Simulation summary

According to r2SCAN+rVV10, Cs₂ZnZrS₄ [Fddd, No. 70] has a nearest neighbours (Zn–S) of 2.36 Å, a nearest neighbours (Zr–S) of 2.40 Å and a nearest neighbours (Cs–S) of 3.66 Å.